DFT-r2SCAN predicts that InGaZnO4 (R3m) with Re on 11.1% of the In sites (1.4×10²¹ cm⁻³) (crystal with Ga and Zn in separate layers, periodic array of neutral dopants, at the undoped r2SCAN lattice, no spin-orbit coupling) (remark: not checked against measurements) has a mean energy of the minority-spin Re d level in the conduction band above the valence band edge of 3.43 eV, a lower edge of the minority-spin Re d resonance in the conduction band relative to the valence band maximum of 3.33 eV, a maximum energy of the minority-spin Re d level within the conduction band above the VBM of 3.49 eV, an electron occupancy of the spin-down (minority) Re d level in the conduction band of 0.0 % and a share on Re of the minority-spin Re d level in the conduction band of 73 %.